{"formula": "ZnIn2SnO6", "sg": "R3, rhombohedral", "xc": "the Wannier-Mott model (on r2SCAN's masses and permittivity)", "remark": "by the Wannier-Mott model", "calculated binding energy of the exciton that the optical gap counts [eV]": 0.13}